Calculated properties

1. baddeleyite (zirconia), Sr-F pair (Sr_Zr–F_O), charge 0, spin 1/2, on the O site with 3 Zr at a mean 2.09 Å, about C1 symmetry, nucleus: Zr with 7 O at 2.03 to 2.44 Å, 2.05 Å from the atom with the most spin: r2SCAN on HSE06 geometries (remark: this charge is never the stable one; the isotropic part lacks core polarization; in a test radical the isotropic part was over 25% off the all-electron value) axial ⁹¹Zr hyperfine coupling b (A∥ = a + 2b) 0.73 MHz